Relaxed structures from a DFT study of interstitial H in amorphous In-Ga-Mg oxide (In:Ga:Mg = 1:1:1)

They can include metastable forms and reference structures, such as a clean host or a free molecule. Learned potentials proposed many of the starting structures, and made any amorphous part.

A periodic cell (Ga22HIn22Mg22O88, charge -1), relaxed in r2SCAN:
155
Lattice="12.4288 0 0 0 12.4288 0 0 0 12.4288" pbc="T T T"
O 6.814 8.729 0.018
O 9.966 8.84 0.006
O 8.336 1.509 0.274
In 1.989 0.09 0.439
O 8.486 5.562 0.411
O 5.38 6.2 0.358
In 6.687 4.562 0.454
Ga 1.153 4.652 0.463
O 8.548 11.177 0.507
O 2.088 6.4 0.624
Ga 11.146 7.074 0.605
Ga 9.598 0.29 0.699
O 5.705 2.789 0.713
Mg 6.582 0.931 0.767
O 0.088 2.82 0.768
In 2.032 8.734 0.751
Ga 8.4 9.343 0.819
Ga 10.915 3.832 0.868
O 12.397 8.457 0.901
O 11.885 5.38 1.035
O 3.181 1.701 1.085
O 4.947 9.784 1.634
In 5.885 7.853 1.903
O 1.891 4.358 2.216
O 11.049 10.617 2.183
O 0.989 0.341 2.264
O 10.382 7.167 2.304
O 5.807 0.244 2.438
O 10.289 0.864 2.355
O 9.839 3.872 2.352
O 7.943 8.568 2.414
In 8.834 5.827 2.513
Ga 2.247 6.24 2.537
O 2.865 8.076 2.496
In 1.036 2.435 2.63
O 6.956 4.806 2.61
In 11.623 8.713 2.921
Ga 5.116 11.001 2.936
In 4.059 1.284 2.953
O 7.759 1.81 3.249
Ga 9.533 2.309 3.211
O 3.426 11.691 3.245
O 0.753 6.867 3.542
Ga 10.718 11.883 3.489
Ga 6.754 3.295 3.551
O 3.592 5.797 3.798
In 1.431 11.578 3.948
Mg 8.227 9.614 3.998
O 5.059 2.812 4.076
O 12.274 3.309 4.082
O 0.668 9.625 4.073
O 2.504 2.063 4.199
O 6.443 10.712 4.18
Mg 7.412 0.057 4.256
Ga 4.914 7.056 4.274
Mg 2.216 8.352 4.312
O 9.152 11.4 4.4
In 12.415 5.266 4.581
O 8.812 5.954 4.599
O 11.947 0.072 4.756
In 3.336 4.013 4.8
O 10.237 8.933 4.755
O 9.942 2.228 4.986
O 4.143 8.603 5.043
O 7.243 3.55 5.399
Ga 9.684 7.3 5.405
O 7.459 8.446 5.452
Mg 11.794 2.141 5.57
Mg 5.781 9.598 5.624
Mg 7.311 5.454 5.714
Mg 12.259 8.652 5.735
O 1.746 5.029 5.834
O 5.462 6.039 5.822
O 11.466 6.68 5.807
O 1.981 11.633 5.967
O 4.577 0.427 6.109
O 7.48 0.962 6.088
Mg 2.699 1.114 6.059
Ga 8.606 2.476 6.146
In 5.64 2.198 6.205
O 1.613 8.2 6.21
H 7.745 8.611 6.36
In 9.744 10.611 6.413
O 3.654 3.004 6.66
Mg 3.197 9.131 6.84
O 0.951 1.623 6.948
O 11.608 3.71 6.893
In 0.089 11.947 6.854
O 11.676 9.971 7.006
Mg 1.956 6.585 7.146
O 9.383 7.453 7.235
O 7.852 10.662 7.205
O 4.86 10.109 7.276
In 1.246 3.715 7.383
O 10.322 12.32 7.506
O 7.746 5.148 7.619
Ga 4.644 11.879 7.643
Mg 10.998 6.308 7.696
Ga 5.188 6.396 7.658
O 3.642 7.375 7.813
O 9.009 2.564 7.929
In 8.06 0.272 8.056
O 6.156 2.405 8.209
O 6.448 7.702 8.243
Ga 8.05 6.819 8.28
Ga 10.702 3.203 8.444
O 1.103 5.532 8.561
Mg 6.542 9.911 8.566
O 5.204 4.872 8.72
Mg 4.274 2.986 8.768
Ga 6.896 3.984 8.802
Mg 12.409 9.479 8.82
O 3.435 0.078 8.91
O 0.419 11.909 8.909
O 6.076 12.019 8.904
O 11.609 7.68 8.992
Mg 1.14 1.406 9.142
O 2.315 3.129 9.124
O 10.555 4.946 9.12
O 2.006 9.493 9.103
O 11.604 1.957 9.478
Mg 10.872 12.279 9.583
In 3.533 8.246 9.768
O 8.863 0.397 9.982
Mg 12.14 5.994 10.014
O 8.11 9.67 10.007
Ga 2.187 4.715 10.101
O 8.387 6.911 10.077
O 5.323 9.293 10.082
In 2.014 11.324 10.145
O 3.203 6.259 10.334
In 9.971 8.504 10.27
O 11.221 10.232 10.287
Ga 4.893 0.232 10.365
O 7.667 3.848 10.492
O 4.595 2.038 10.588
Mg 6.919 8.168 10.588
Mg 8.722 2.165 10.948
In 9.345 5.169 10.915
Mg 7.935 11.398 10.997
O 1.296 0.88 11.081
O 0.661 4.671 11.103
O 10.824 6.658 11.304
Mg 11.987 1.913 11.469
O 3.619 11.631 11.505
O 10.272 3.302 11.655
O 6.164 12.043 11.676
O 3.155 4.242 11.908
O 3.611 8.388 11.915
O 11.033 0.111 11.98
In 5.095 10.119 12.03
Ga 3.692 6.199 12.108
Ga 4.088 2.702 12.219
O 1.26 10.585 12.307
In 11.524 10.432 12.425

A periodic cell (Ga22HIn22Mg22O88, charge -1), relaxed in HSE06:
155
Lattice="12.4288 0 0 0 12.4288 0 0 0 12.4288" pbc="T T T"
O 6.808 8.73 0.006
O 9.966 8.852 0.004
In 11.522 10.437 -0.001
O 8.321 1.504 0.255
In 1.99 0.096 0.442
O 8.477 5.527 0.431
O 5.362 6.211 0.388
In 6.658 4.591 0.512
Ga 1.123 4.674 0.467
O 8.544 11.181 0.475
O 2.088 6.399 0.626
Ga 11.126 7.079 0.605
Ga 9.577 0.289 0.691
Mg 6.554 0.943 0.705
O 5.704 2.812 0.669
In 2.018 8.726 0.748
O 0.075 2.819 0.769
Ga 8.391 9.361 0.799
Ga 10.904 3.818 0.855
O 12.388 8.444 0.91
O 11.85 5.377 1.029
O 3.181 1.71 1.063
O 4.959 9.801 1.627
In 5.898 7.889 1.91
O 1.873 4.362 2.192
O 11.049 10.605 2.187
O 1.02 0.366 2.275
O 10.354 7.174 2.299
O 5.759 0.279 2.352
O 10.26 0.835 2.359
O 9.849 3.83 2.353
O 7.924 8.641 2.402
In 8.873 5.763 2.524
Ga 2.246 6.234 2.538
O 2.846 8.069 2.488
In 1.03 2.455 2.632
O 6.984 4.77 2.644
In 4.041 1.3 2.934
In 11.616 8.708 2.918
Ga 5.127 11.048 2.901
Ga 9.53 2.279 3.225
O 7.762 1.777 3.292
O 3.437 11.711 3.266
Ga 10.726 11.868 3.491
Ga 6.758 3.26 3.58
O 0.757 6.846 3.555
O 3.594 5.774 3.794
In 1.436 11.578 3.941
Mg 8.232 9.63 3.996
O 5.065 2.79 4.091
O 12.291 3.325 4.098
O 0.671 9.622 4.058
O 2.512 2.099 4.186
O 6.442 10.764 4.164
Mg 7.465 0.048 4.324
Ga 4.921 7.038 4.255
Mg 2.212 8.348 4.296
O 9.177 11.382 4.429
In 0.02 5.265 4.624
O 8.816 5.96 4.598
O 11.949 0.062 4.751
In 3.355 4.01 4.82
O 10.261 8.917 4.756
O 9.948 2.228 4.996
O 4.152 8.588 5.016
O 7.248 3.534 5.417
Ga 9.707 7.289 5.404
O 7.449 8.48 5.432
Mg 11.802 2.151 5.576
Mg 5.776 9.613 5.574
Mg 7.318 5.442 5.707
Mg 12.281 8.656 5.733
O 5.478 6.05 5.814
O 11.48 6.671 5.827
O 1.768 5.023 5.863
O 1.967 11.667 5.945
Mg 2.699 1.129 6.046
O 4.57 0.434 6.131
O 7.494 0.958 6.125
In 5.643 2.185 6.222
Ga 8.617 2.472 6.164
O 1.633 8.195 6.204
H 7.738 8.636 6.337
In 9.771 10.597 6.424
O 3.67 3.008 6.659
Mg 3.261 9.065 6.791
O 11.622 3.705 6.909
In 0.102 11.951 6.855
O 0.959 1.635 6.952
O 11.696 9.971 7.004
Mg 1.954 6.587 7.163
O 9.379 7.452 7.221
O 4.873 10.1 7.24
O 7.89 10.651 7.215
In 1.243 3.72 7.402
O 10.338 12.305 7.507
O 7.744 5.161 7.611
Ga 4.644 11.86 7.638
Mg 10.991 6.328 7.714
Ga 5.2 6.401 7.651
O 3.647 7.369 7.821
O 9.029 2.567 7.933
In 8.075 0.236 8.06
O 6.149 2.425 8.207
O 6.454 7.704 8.231
Ga 8.052 6.826 8.275
Ga 10.707 3.212 8.456
Mg 6.544 9.897 8.548
O 1.096 5.54 8.572
O 5.213 4.885 8.714
Mg 4.279 3.007 8.769
Ga 6.9 3.994 8.791
Mg 12.399 9.48 8.837
O 3.444 0.015 8.925
O 0.425 11.915 8.904
O 6.082 12.008 8.882
O 11.585 7.692 9.01
O 2.315 3.144 9.126
O 10.552 4.955 9.124
Mg 1.127 1.411 9.152
O 1.962 9.472 9.191
O 11.607 1.964 9.488
Mg 10.876 12.277 9.572
In 3.518 8.249 9.777
O 8.865 0.391 9.973
Mg 12.12 5.998 10.023
O 8.113 9.668 10
Ga 2.186 4.73 10.11
O 8.383 6.918 10.071
O 5.311 9.284 10.073
In 2 11.321 10.159
Ga 4.874 0.212 10.348
O 3.208 6.269 10.336
In 9.964 8.511 10.281
O 11.214 10.236 10.295
O 7.692 3.848 10.456
O 4.576 2.016 10.572
Mg 6.919 8.181 10.579
Mg 8.716 2.168 10.935
In 9.325 5.17 10.917
Mg 7.925 11.396 10.98
O 1.284 0.862 11.085
O 0.663 4.696 11.109
O 10.796 6.656 11.31
Mg 11.976 1.889 11.478
O 3.601 11.621 11.518
O 10.26 3.302 11.648
O 6.149 12.025 11.644
O 3.169 4.251 11.883
O 3.595 8.399 11.918
O 11.025 0.106 11.997
In 5.08 10.112 12.021
Ga 3.688 6.197 12.109
Ga 4.083 2.707 12.194
O 1.245 10.59 12.352

A periodic cell (Ga22In22Mg22O88), relaxed in r2SCAN:
154
Lattice="12.4288 0 0 0 12.4288 0 0 0 12.4288" pbc="T T T"
O 9.944 8.951 0.036
In 2.003 0.11 0.4
O 8.339 1.54 0.407
In 6.714 4.556 0.437
O 8.425 5.675 0.374
O 5.305 6.179 0.403
Ga 1.216 4.684 0.464
O 8.403 11.194 0.549
O 2.15 6.456 0.623
O 5.714 2.804 0.687
Ga 11.277 7.076 0.675
Ga 9.562 0.249 0.766
Mg 6.578 0.924 0.809
O 0.16 2.876 0.757
In 2.079 8.721 0.772
Ga 8.304 9.33 0.768
Ga 10.978 3.883 0.925
O 12.426 8.531 0.99
O 3.223 1.69 1.074
O 11.992 5.409 1.142
In 5.602 7.97 1.478
O 5.042 9.965 1.512
O 1.014 0.391 2.236
O 2.082 4.365 2.166
O 10.985 10.813 2.153
O 9.796 3.983 2.309
O 10.408 7.209 2.32
O 7.672 8.303 2.253
O 10.299 0.968 2.353
O 3.321 8.037 2.374
O 5.839 0.254 2.538
In 8.728 5.978 2.471
Ga 2.597 6.191 2.492
In 1.137 2.48 2.619
O 6.893 4.885 2.576
In 11.373 8.939 2.897
In 4.068 1.292 2.994
Ga 5.114 11.001 2.978
Ga 9.495 2.412 3.155
O 3.409 11.669 3.208
O 7.742 1.887 3.292
O 1.16 6.87 3.469
Ga 10.646 12.024 3.545
Ga 6.752 3.387 3.558
O 4 5.799 3.706
In 1.404 11.607 3.9
O 12.336 3.412 4.012
O 0.611 9.617 3.982
O 5.079 2.837 4.087
Mg 7.877 9.132 4.063
Mg 7.388 0.022 4.242
O 2.542 2.113 4.222
Mg 2.243 8.382 4.231
O 6.429 10.568 4.166
In 0.178 5.367 4.402
O 9.141 11.482 4.435
O 8.821 5.876 4.559
O 9.919 8.855 4.646
O 11.955 0.168 4.755
Ga 4.878 7.037 4.811
O 9.971 2.338 4.931
In 3.534 4.113 4.907
O 6.626 7.665 4.917
O 4.042 8.641 5.08
Ga 9.795 7.148 5.343
O 7.21 3.67 5.401
Mg 11.813 2.287 5.516
Mg 7.189 5.646 5.684
O 11.599 6.732 5.674
Mg 12.271 8.713 5.7
Mg 5.846 9.483 5.723
O 1.862 5.093 5.789
O 1.967 11.635 5.924
O 4.6 0.46 6.013
Mg 2.698 1.141 6.048
Ga 8.6 2.583 6.042
O 7.494 1.024 6.079
O 5.136 5.686 6.104
In 5.673 2.23 6.205
O 1.592 8.266 6.188
In 9.496 10.574 6.388
O 3.667 2.971 6.725
O 7.595 9.911 6.669
Mg 3.115 9.25 6.844
In 0.057 11.963 6.76
O 0.906 1.674 6.908
O 11.623 3.834 6.909
O 11.549 10.046 6.892
Mg 1.969 6.657 7.122
O 9.438 7.245 7.14
In 1.281 3.769 7.312
O 4.805 10.136 7.258
Ga 4.699 11.912 7.543
O 7.565 5.185 7.646
Mg 11.126 6.231 7.632
O 9.915 12.184 7.655
O 9.036 2.67 7.837
O 3.64 7.422 7.829
Ga 5.11 6.29 7.896
In 8.004 0.704 8.187
O 6.223 2.396 8.242
Ga 8.073 6.836 8.233
Ga 10.702 3.279 8.448
O 6.397 7.609 8.381
Mg 6.577 9.943 8.412
O 1.057 5.588 8.497
Mg 12.353 9.537 8.745
O 3.512 0.145 8.824
Mg 4.217 2.939 8.781
O 0.336 11.968 8.808
O 6.177 12.047 8.766
Ga 6.845 4.018 8.894
O 11.589 7.725 8.946
O 5.113 4.79 8.973
O 1.978 9.585 9.027
Mg 0.996 1.486 9.095
O 2.238 3.163 9.107
O 10.565 4.996 9.158
O 11.518 1.986 9.486
Mg 10.758 12.285 9.573
In 3.517 8.357 9.739
O 8.133 9.764 9.863
Ga 2.141 4.771 10.039
Mg 12.132 6.092 10.018
O 8.46 6.991 10.032
O 5.3 9.428 9.969
In 1.997 11.428 10.032
O 8.819 0.553 10.104
Ga 4.9 0.295 10.274
O 3.133 6.346 10.281
In 9.983 8.553 10.282
O 11.239 10.27 10.278
Mg 6.91 8.244 10.39
O 4.569 2.074 10.566
O 7.679 3.896 10.559
In 9.369 5.253 10.942
O 1.236 0.866 11.028
Mg 7.92 11.443 10.957
Mg 8.74 2.251 11.122
O 0.673 4.8 11.115
O 10.872 6.736 11.375
O 3.591 11.711 11.403
Mg 11.934 1.912 11.497
O 6.154 12.143 11.594
O 10.3 3.382 11.719
O 3.159 4.266 11.854
O 3.684 8.45 11.905
In 5.088 10.26 11.89
O 10.978 0.118 12.003
Ga 3.672 6.17 12.011
Ga 4.096 2.724 12.211
O 6.776 8.802 12.246
O 1.303 10.586 12.331
In 11.566 10.482 12.406
